First-principles data

compound, symmetry, system, method, remark, maximum power factor divided by relaxation time at 300 K [×10¹⁰ W/(m K² s)], maximum power factor divided by relaxation time at 600 K [×10¹⁰ W/(m K² s)], maximum power factor divided by relaxation time at 900 K [×10¹⁰ W/(m K² s)]
BaPt4As6, #15, n-type carriers, r2SCAN + spin-orbit coupling, "The undoped crystal's own electrons and holes change the coefficient by 10 μV/K or more up to 10¹⁸ per cm³ at 600 K and up to 10¹⁹ at 900 K, and the second set's often at heavier doping and lower temperature too. Those values hang on the gap, and on giving electrons and holes the same relaxation time. r2SCAN usually makes a gap too narrow. HSE06 gives these bands a gap of 0.64 eV", 5.5, 16, 28